DFT results

| Compound | Symmetry | Theory | Result |
|---|---|---|---|
| LaNi2RhGa4 | R-3m | r²SCAN | states at the Fermi level per eV per atom of its element (La 5d) 0.58; states at the Fermi level per eV per atom of its element (La 4f) 0.13; states at the Fermi level per eV per atom of its element (Ni 3d) 0.44; states at the Fermi level per eV per atom of its element (Rh 4d) 0.39; states at the Fermi level per eV per atom of its element (Ga 4s) 0.046; states at the Fermi level per eV per atom of its element (Ga 4p) 0.23 |
| YbMn4Al8 | I4/mmm, no. 139 | r²SCAN | states at the Fermi level per eV per atom of its element (Yb 5d) 0.33; states at the Fermi level per eV per atom of its element (Yb 4f) 1.54; states at the Fermi level per eV per atom of its element (Mn 3d) 0.79; states at the Fermi level per eV per atom of its element (Al 3p) 0.20 |
| ScHf2In3 | P4/mmm, no. 123 | r²SCAN | states at the Fermi level per eV per atom of its element (Sc 3d) 0.73; states at the Fermi level per eV per atom of its element (Hf 5d) 0.79; states at the Fermi level per eV per atom of its element (In 5s) 0.018; states at the Fermi level per eV per atom of its element (In 5p) 0.17 |
| Hg2AuInS4 | I-42m, no. 121 | r²SCAN+rVV10 | states at the Fermi level per eV per atom of its element (Hg 5d) 0.001; states at the Fermi level per eV per atom of its element (Au 5d) 0.013; states at the Fermi level per eV per atom of its element (In 5s) 0.00; states at the Fermi level per eV per atom of its element (In 5p) 0.00; states at the Fermi level per eV per atom of its element (S 3p) 0.008 |
| IrCuZnGa | F-43m, no. 216 | r²SCAN | states at the Fermi level per eV per atom of its element (Ir 5d) 0.64; states at the Fermi level per eV per atom of its element (Cu 3d) 0.12; states at the Fermi level per eV per atom of its element (Zn 3d) 0.013; states at the Fermi level per eV per atom of its element (Ga 4s) 0.054; states at the Fermi level per eV per atom of its element (Ga 4p) 0.38 |
| Hf2ZrCu9 | R-3m, no. 166 | r²SCAN | states at the Fermi level per eV per atom of its element (Hf 5d) 1.57; states at the Fermi level per eV per atom of its element (Zr 4d) 1.39; states at the Fermi level per eV per atom of its element (Cu 3d) 0.19 |
| Zr2Rh2Ge | C2/c, no. 15 | r²SCAN | states at the Fermi level per eV per atom of its element (Zr 4d) 0.74; states at the Fermi level per eV per atom of its element (Rh 4d) 0.36; states at the Fermi level per eV per atom of its element (Ge 4s) 0.016; states at the Fermi level per eV per atom of its element (Ge 4p) 0.33 |
| Sr2MgPd4Sn3 | P-4m2, no. 115 | r²SCAN | states at the Fermi level per eV per atom of its element (Sr 4d) 0.52; states at the Fermi level per eV per atom of its element (Pd 4d) 0.26; states at the Fermi level per eV per atom of its element (Sn 5s) 0.046; states at the Fermi level per eV per atom of its element (Sn 5p) 0.76 |
| URu2Si2 | I4/mmm, no. 139 | r²SCAN | states at the Fermi level per eV per atom of its element (U 6d) 0.40; states at the Fermi level per eV per atom of its element (U 5f) 0.78; states at the Fermi level per eV per atom of its element (Ru 4d) 0.38; states at the Fermi level per eV per atom of its element (Si 3p) 0.15 |
| YPtAuZn | R3m, no. 160 | r²SCAN | states at the Fermi level per eV per atom of its element (Y 4d) 0.74; states at the Fermi level per eV per atom of its element (Pt 5d) 0.17; states at the Fermi level per eV per atom of its element (Au 5d) 0.054; states at the Fermi level per eV per atom of its element (Zn 3d) 0.009 |
| FeNiIr4Ga2 | P4/mmm, no. 123 | r²SCAN | states at the Fermi level per eV per atom of its element (Fe 3d) 0.54; states at the Fermi level per eV per atom of its element (Ni 3d) 1.87; states at the Fermi level per eV per atom of its element (Ir 5d) 0.56; states at the Fermi level per eV per atom of its element (Ga 4s) 0.011; states at the Fermi level per eV per atom of its element (Ga 4p) 0.097 |
| AgAl2Se4 | I-4, no. 82 | r²SCAN+rVV10 | states at the Fermi level per eV per atom of its element (Ag 4d) 0.47; states at the Fermi level per eV per atom of its element (Al 3p) 0.037; states at the Fermi level per eV per atom of its element (Se 4p) 0.74 |
| NbPt5Cu | P4/mmm, no. 123 | r²SCAN | states at the Fermi level per eV per atom of its element (Nb 4d) 0.32; states at the Fermi level per eV per atom of its element (Pt 5d) 0.95; states at the Fermi level per eV per atom of its element (Cu 3d) 0.64 |
| Ta7Co6 | R-3m | r²SCAN | states at the Fermi level per eV per atom of its element (Ta 5d) 0.80; states at the Fermi level per eV per atom of its element (Co 3d) 0.89 |
| BaLaAl2Ge2 | P-3m1, no. 164 | r²SCAN | states at the Fermi level per eV per atom of its element (Ba 5d) 0.76; states at the Fermi level per eV per atom of its element (La 5d) 0.69; states at the Fermi level per eV per atom of its element (La 4f) 0.068; states at the Fermi level per eV per atom of its element (Al 3p) 0.20; states at the Fermi level per eV per atom of its element (Ge 4s) 0.015; states at the Fermi level per eV per atom of its element (Ge 4p) 0.13 |
| Ca3Zn2Sb4 | C2/m, no. 12 | r²SCAN+rVV10 | states at the Fermi level per eV per atom of its element (Ca 3d) 0.24; states at the Fermi level per eV per atom of its element (Zn 3d) 0.011; states at the Fermi level per eV per atom of its element (Sb 5s) 0.026; states at the Fermi level per eV per atom of its element (Sb 5p) 0.59 |
| HfNi2Ir | P4/mmm, no. 123 | r²SCAN | states at the Fermi level per eV per atom of its element (Hf 5d) 0.14; states at the Fermi level per eV per atom of its element (Ni 3d) 0.86; states at the Fermi level per eV per atom of its element (Ir 5d) 0.55 |
| Ni3PtGa2 | Cmmm, no. 65 | r²SCAN | states at the Fermi level per eV per atom of its element (Ni 3d) 0.55; states at the Fermi level per eV per atom of its element (Pt 5d) 0.37; states at the Fermi level per eV per atom of its element (Ga 4s) 0.063; states at the Fermi level per eV per atom of its element (Ga 4p) 0.16 |
| Ti3Mn2Ga6 | Pmmn, no. 59 | r²SCAN | states at the Fermi level per eV per atom of its element (Ti 3d) 1.02; states at the Fermi level per eV per atom of its element (Mn 3d) 0.61; states at the Fermi level per eV per atom of its element (Ga 4s) 0.016; states at the Fermi level per eV per atom of its element (Ga 4p) 0.16 |
| Ta8N | P42/mnm, no. 136 | r²SCAN | states at the Fermi level per eV per atom of its element (Ta 5d) 0.71; states at the Fermi level per eV per atom of its element (N 2p) 0.069 |
| Ba2AuIn4Ge3 | P-4m2 | r²SCAN | states at the Fermi level per eV per atom of its element (Ba 5d) 0.35; states at the Fermi level per eV per atom of its element (Au 5d) 0.053; states at the Fermi level per eV per atom of its element (In 5s) 0.11; states at the Fermi level per eV per atom of its element (In 5p) 0.24; states at the Fermi level per eV per atom of its element (Ge 4s) 0.078; states at the Fermi level per eV per atom of its element (Ge 4p) 0.22 |
| Li2ZrP2 | P-3m1 | r²SCAN | states at the Fermi level per eV per atom of its element (Zr 4d) 0.091; states at the Fermi level per eV per atom of its element (P 3p) 0.026 |
| Zr2AlSi2 | C2/c, no. 15 | r²SCAN | states at the Fermi level per eV per atom of its element (Zr 4d) 0.73; states at the Fermi level per eV per atom of its element (Al 3p) 0.14; states at the Fermi level per eV per atom of its element (Si 3p) 0.13 |
| IrPd2Zn3Ga3 | P-62m | r²SCAN | states at the Fermi level per eV per atom of its element (Ir 5d) 0.39; states at the Fermi level per eV per atom of its element (Pd 4d) 0.16; states at the Fermi level per eV per atom of its element (Zn 3d) 0.009; states at the Fermi level per eV per atom of its element (Ga 4s) 0.063; states at the Fermi level per eV per atom of its element (Ga 4p) 0.30 |